* aqueous-phase scission of the Si–Si bond in SiH3-SiH3 (a molecular model of silicon) by HF, explicit solvation by 3 further H2O, 1 mol dm⁻³ etchant, by an associative mechanism: DLPNO-CCSD(T)/CBS//B3LYP-D4 plus ωB97M-V/SMD solvation (remark: this method missed its lab check; in ωB97M-V/SMD it lies below a neighboring minimum, so is no barrier from that side) free energy of activation from the separated reactants to the first transition state at 25 °C (Si–F bond formation with 2 hydrogen transfers) 99.7 kJ mol⁻¹
* the aqueous cleavage of the Si-C bond of SiF-CH2 at a corner of the cage Si4(CH2)6, whose other corners bear H (a cluster model of SiC) by HF, 3 further explicit waters, etchant at 1 mol/L, associative path: ωB97M-V/SMD//B3LYP-D4 (remark: this method missed its lab check; in ωB97M-V/SMD it lies below a neighboring minimum, so is no barrier from that side; a structure keeps a stray imaginary mode) free energy of activation from the separated reactants to the first transition state at 25 °C (Si–F bond formation with 2 hydrogen transfers) 126.4 kJ mol⁻¹
* H3PO4-assisted hydrolysis of the Si–N bond in the silicon nitride cluster model Si(NH2)2(OH)-NHSiH3 in aqueous solution, explicit solvation by 3 further H2O, 1 mol dm⁻³ etchant, by an associative mechanism: LC-ωPBE-D3(BJ)/SMD//B3LYP-D4 (remark: this method missed its lab check; the vibrations don't confirm a saddle) relative Gibbs energy of TS1 (Si-O formation, 25 °C, separated reactants taken as zero) 12.6 kJ mol⁻¹
* the aqueous cleavage of the Sn-O bond of Sn(CH3)(OH)2-OSn(OH)2CH3 (a cluster model of a tin-oxo resist) by Cl⁻, 3 further explicit waters, etchant at 1 mol/L, a path on which the metal first binds the new group: r²SCAN-D4/SMD//B3LYP-D4 (remark: this method missed its lab check; in ωB97M-V/SMD it lies below a neighboring minimum, so is no barrier from that side; includes the metal's uptake of water; the metal may hold too few waters; forms with a further bridge, which can be much lower, were left out) relative Gibbs energy of TS1 (Sn-Cl formation, 25 °C, separated reactants taken as zero) -4.0 kJ mol⁻¹
* the aqueous cleavage of the Si-Cl bond of Si(SiH3)3-Cl (a cluster model of silicon after a halogen's etch) by water (helped by HF), 3 further explicit waters, etchant at 1 mol/L, associative path: ωB97M-V/C-PCM//B3LYP-D4 (remark: this method missed its lab check; the vibrations don't confirm a saddle) relative Gibbs energy of TS1 (Si-O formation, 25 °C, separated reactants taken as zero) 40.1 kJ mol⁻¹
* Si nitride Si-N bond cleavage by NH2O⁻ (Si(NHSiH3)2F-NHSiH3 cluster, aqueous phase), explicit solvation by 3 further H2O, 1 mol dm⁻³ etchant, by an associative mechanism: PBE0-D3(BJ)/SMD//B3LYP-D4 (remark: this method missed its lab check; the vibrations don't confirm a saddle) relative Gibbs energy of TS1 (Si-O formation, 25 °C, separated reactants taken as zero) 30.7 kJ mol⁻¹
* the aqueous cleavage of the Si-N bond of Si(NH2)2F-NHSiH3 (a cluster model of silicon nitride) by HF with acetic acid, 3 further explicit waters, etchant at 1 mol/L, its parts already together, associative path: LC-ωPBE-D3(BJ)/SMD//B3LYP-D4 (remark: this method missed its lab check; in ωB97M-V/SMD it lies below a neighboring minimum, so is no barrier from that side) relative Gibbs energy of TS1 (Si-F formation, 25 °C, separated reactants taken as zero) 5.9 kJ mol⁻¹, ΔG‡(TS2, H transfer) measured from the separated reactants at 25 °C -56.5 kJ mol⁻¹, TS4 Gibbs energy ΔG referenced to the separate reactants at 25 °C (transfer of hydrogen) -87.5 kJ mol⁻¹
* Si–O bond cleavage in SiF3-OSi(OSiH3)3 (a cluster model of SiO2) by H3PO4 in aqueous solution, explicit solvation by 3 further H2O, 1 mol dm⁻³ etchant, by an associative mechanism: ωB97M-V/SMD//B3LYP-D4 (remark: this method missed its lab check; in ωB97M-V/SMD it lies below a neighboring minimum, so is no barrier from that side) relative Gibbs energy of TS1 (Si-O formation, 25 °C, separated reactants taken as zero) 18.0 kJ mol⁻¹, ΔG‡(TS2, H transfer) measured from the separated reactants at 25 °C 34.2 kJ mol⁻¹